Simulation summary

With r2SCAN on HSE06 geometries, we obtain for interstitial hydrogen adjacent to interstitial hydrogen (H(i)–H(i)) in zircon-type HfSiO4 (charge -1, spin 1/2, about C2 symmetry, nucleus: Si with 4 O at 1.63 to 1.64 Å, 2.22 Å from the atom with the most spin, mean of 2 alike) (remark: this charge is never the stable one) a N↑ − N↓ in the atom's Voronoi cell of 0.004 electrons. With HSE06, we obtain for germanium replacing hafnium (Ge(Hf)) in HfZrO4 (Pc, monoclinic) (polar orthorhombic phase, Hf and Zr in alternate (001) planes, charge +1, spin 1/2, about C1 symmetry, nucleus: Hf with 7 O at 2.01 to 2.60 Å, 2.6 Å from the atom with the most spin) a N↑ − N↓ in the atom's Voronoi cell of -0.004 electrons and a d-projected spin magnetization within the atom's PAW sphere of -0.004 electrons. With r2SCAN on HSE06 geometries, we obtain for carbon replacing oxygen adjacent to interstitial copper (C(O)–Cu(i)) in low quartz (SiO2) (charge +1, spin 1, about C1 symmetry, nucleus: Si with 3 O at 1.61 to 1.62 Å and 1 C at 1.79 Å, 1.79 Å from the atom with the most spin) (remark: the ground state is unsure) a N↑ − N↓ in the atom's Voronoi cell of 0.027 electrons. With PBEsol on HSE06 geometries, we obtain for F on O's site next to interstitial F in monoclinic HfO2 (P21/c) (charge -1, spin 1/2, on the O site with 3 Hf at a mean 2.08 Å, about C1 symmetry, nucleus: Hf with 7 O at 2.04 to 2.21 Å, 4.06 Å from the atom with the most spin) a N↑ − N↓ in the atom's Voronoi cell of 0.023 electrons. Calculations on a vacancy of Ga in zinc-blende GaP (F-43m) (charge -1, spin 1, about C3v symmetry, nucleus: P with 4 Ga at 2.36 to 2.37 Å, 3.91 Å from the atom with the most spin, mean of 3 alike) with PBEsol on HSE06 geometries yield a N↑ − N↓ in the atom's Voronoi cell of 0.031 electrons. Calculations on interstitial tantalum (Ta(i)) in Si (charge +2, spin 3/2, about Td symmetry, nucleus: Si with 4 Si at 2.35 to 2.36 Å, 6.1 Å from the atom with the most spin, mean of 24 alike) with DD-PBE0 on HSE06 geometries (remark: sensitive to the k-mesh) yield a N↑ − N↓ in the atom's Voronoi cell of 0.009 electrons. Calculations on germanium replacing nitrogen (Ge(N)) in AlN (charge 0, spin 1/2, about C1 symmetry, nucleus: Al with 4 N at 1.87 to 1.90 Å, 4.83 Å from the atom with the most spin) with HSE06 yield a N↑ − N↓ in the atom's Voronoi cell of 0.006 electrons, a spin-up minus spin-down s occupation in the atom's PAW sphere of 0.001 electrons, a p-projected spin magnetization within the atom's PAW sphere of 0.003 electrons and a d-projected spin magnetization within the atom's PAW sphere of 0.002 electrons. Calculations on F on C's site next to a vacancy of Si in 4H-SiC (P63mc) (4H polytype, charge +2, spin 3/2, on the hexagonal site of Si and the quasi-cubic site of C, about Cs symmetry, nucleus: Si with 4 C at 1.84 to 1.89 Å, 1.84 Å from the atom with the most spin) with r2SCAN on HSE06 geometries (remark: a state with opposed spins is lower; not HSE06's ground state) yield a N↑ − N↓ in the atom's Voronoi cell of 0.009 electrons. With r2SCAN on HSE06 geometries, we obtain for a zinc-site vacancy adjacent to interstitial hydrogen (V(Zn)–H(i)) in InGaZnO4 (P2/m, monoclinic) (Ga and Zn ordered in rows, charge 0, spin 1/2, about C1 symmetry, nucleus: Ga with 4 O at 1.82 to 1.88 Å, 2.69 Å from the atom with the most spin) (remark: this charge is never the stable one) a N↑ − N↓ in the atom's Voronoi cell of -0.005 electrons. Calculations on interstitial H next to interstitial H in rutile TiO2 (P42/mnm) (charge +1, spin 1/2, about C1 symmetry, nucleus: Ti with 6 O at 1.99 to 2.04 Å, with the most spin) with DD-PBE0 on HSE06 geometries (remark: this charge is never the stable one) yield a N↑ − N↓ in the atom's Voronoi cell of 0.589 electrons. Calculations on manganese replacing silicon (Mn(Si)) in β-Si3N4 (charge +1, spin 1, about Cs symmetry, nucleus: Si with 4 N at 1.72 to 1.75 Å, 2.95 Å from the atom with the most spin, mean of 2 alike) with r2SCAN on HSE06 geometries yield a N↑ − N↓ in the atom's Voronoi cell of 0.009 electrons. Calculations on an yttrium-site vacancy (V(Y)) in cubic Y2O3 (charge +1, spin 1, on the Y site with 6 O at a mean 2.28 Å, about C1 symmetry, nucleus: Y with 6 O at 2.17 to 2.40 Å, 2.4 Å from the atom with the most spin) with DD-PBE0 on HSE06 geometries (remark: the state is in doubt) yield a N↑ − N↓ in the atom's Voronoi cell of -0.004 electrons. With HSE06, we obtain for titanium replacing silicon (Ti(Si)) in Si2N2O (Cmc21, orthorhombic) (charge -1, spin 1/2, about C1 symmetry, nucleus: Si with 1 O at 1.63 Å and 3 N at 1.67 to 1.74 Å, 3.02 Å from the atom with the most spin) a N↑ − N↓ in the atom's Voronoi cell of 0.003 electrons, a spin-up minus spin-down s occupation in the atom's PAW sphere of 0.001 electrons and a p-projected spin magnetization within the atom's PAW sphere of 0.002 electrons. With DD-PBE0 on HSE06 geometries, we obtain for silicon replacing zirconium (Si(Zr)) in m-ZrO2 (charge +1, spin 1/2, about C1 symmetry, nucleus: Si with 4 O at 1.62 to 1.70 Å, part of the defect, 3.35 Å from the atom with the most spin) a N↑ − N↓ in the atom's Voronoi cell of -0.001 electrons. Calculations on a germanium-site vacancy (V(Ge)) in zincblende SiGe (an ordered alloy, charge -2, spin 1, about D2d symmetry, nucleus: Si with 4 Ge at 2.40 to 2.44 Å, 4.24 Å from the atom with the most spin, mean of 4 alike) with DD-PBE0 on HSE06 geometries (remark: a lower, rearranged state exists; the state is in doubt) yield a N↑ − N↓ in the atom's Voronoi cell of 0.038 electrons. With DD-PBE0 on HSE06 geometries, we obtain for iron replacing gallium adjacent to a nitrogen-site vacancy (Fe(Ga)–V(N)) in GaN (charge +3, spin 5/2, about C3v symmetry, nucleus: Ga with 4 N at 1.93 to 1.97 Å, 3.29 Å from the atom with the most spin, mean of 6 alike) a N↑ − N↓ in the atom's Voronoi cell of 0.012 electrons.